Calculated properties

* an O dangling bond (backed by one Si) near the interface of SiO2 on Si0.75Ge0.25(001) strained to Si, 5.3 Å into the amorphous SiO2 from interface 1, total charge 0, reaction: O-H + H′2 → O-H′ + HH′: r2SCAN + transition-state theory with a kT/h prefactor (remark: one path at one site in one model; the products have a lower arrangement; the same calculation in HSE06 missed its lab check) decadic logarithm of the ZPVE-corrected rate constant of the reverse reaction in s⁻¹ at 125 °C -22.2, decadic logarithm of the ZPVE-corrected rate constant of the reverse reaction in s⁻¹ at 400 °C -7.6
* SiO₂ layer on Si(001) (model no. 2), Si dangling bond (backed by three Si, a centre of the Pb family) near the interface, 1.2 Å into the Si from interface 2, total charge 0, reaction: Si-H + H′2 → Si-H′ + HH′: r2SCAN + transition-state theory with a kT/h prefactor (remark: one path at one site in one model; the same calculation in HSE06 missed its lab check) decadic logarithm of the ZPVE-corrected rate constant of the reverse reaction in s⁻¹ at 125 °C -17.9, decadic logarithm of the ZPVE-corrected rate constant of the reverse reaction in s⁻¹ at 400 °C -5.1
* intact In–O bond close to the interface between amorphous SiO₂ and the amorphous InGaZnO₄ beneath it (model 2), 0.2 Å into the amorphous SiO2 from interface 2, total charge 0, reaction: In-O + H2O → In-OH + H-O: r2SCAN+rVV10 + transition-state theory with a kT/h prefactor (remark: one path at one site in one model; the bonds that change differ from those named; not checked against measurements) decadic logarithm of the ZPVE-corrected rate constant of the reverse reaction in s⁻¹ at 125 °C 6.3, decadic logarithm of the ZPVE-corrected rate constant of the reverse reaction in s⁻¹ at 400 °C 9.2